Calculated properties

## Lu2CrTaO7 [P4_122, #91], temperature: 300
Boltzmann equation in r2SCAN+U results
average frequency-normalised phonon broadening at 300 K at the r2SCAN+U level: 17.6 %

## Cu3WO6 [Pa-3], temperature: 300
Boltzmann equation in r2SCAN+U results
average frequency-normalised phonon broadening at 300 K at the r2SCAN+U level: 5.8 %
wave-like tunneling fraction of the lattice thermal conductivity at 300 K from the Boltzmann transport equation with r2SCAN+U: 32.39 %

## Li2NiSnO4 [P4122], temperature: 300
Boltzmann equation in r2SCAN+U results
average frequency-normalised phonon broadening at 300 K at the r2SCAN+U level: 5.4 %

## Sr6Mn5O16 [Cmce], temperature: 300
Boltzmann equation in r2SCAN+U results
average frequency-normalised phonon broadening at 300 K at the r2SCAN+U level: 3.0 %
wave-like tunneling fraction of the lattice thermal conductivity at 300 K from the Boltzmann transport equation with r2SCAN+U: 35.39 %

## Zn2FeF6 [C2/m, #12], temperature: 300
Boltzmann equation in r2SCAN+U results
average frequency-normalised phonon broadening at 300 K at the r2SCAN+U level: 4.0 %
wave-like tunneling fraction of the lattice thermal conductivity at 300 K from the Boltzmann transport equation with r2SCAN+U: 10.39 %

## Zn5Ni2O9 [I4_1/acd, #142], temperature: 300
Boltzmann equation in r2SCAN+U results
average frequency-normalised phonon broadening at 300 K at the r2SCAN+U level: 3.4 %
off-diagonal share of the phonon thermal conductivity at 300 K (Hubbard-corrected r2SCAN): 26 %

## AgCuVO4 [Pnma, #62], temperature: 300
Boltzmann equation in r2SCAN+U results
average frequency-normalised phonon broadening at 300 K at the r2SCAN+U level: 4.9 %
off-diagonal share of the phonon thermal conductivity at 300 K (Hubbard-corrected r2SCAN): 30 %

## BaCo2MnO6 [R-3, #148], temperature: 300
Boltzmann equation in r2SCAN+U results
average frequency-normalised phonon broadening at 300 K at the r2SCAN+U level: 0.6 %
wave-like tunneling fraction of the lattice thermal conductivity at 300 K from the Boltzmann transport equation with r2SCAN+U: 0.94 %